{"compound": "ZnIn₂TiO₆", "space_group": "No. 73", "method": "hybrid DFT (HSE06)", "magnetic moment [μB per atom]": 0.00}
{"compound": "Nb₅Ge₂P", "space_group": "No. 140", "method": "DFT (r2SCAN)", "magnetic moment [μB per atom]": 0.00}
{"compound": "Lu₁₅MgTi₇SbO₄₀", "space_group": "No. 1", "method": "r²SCANh", "magnetic moment [μB per atom]": 0.00}
{"compound": "Zn9O8(OH)F", "space_group": "Pm", "method": "HSE06+D3", "magnetic moment [μB per atom]": 0.00}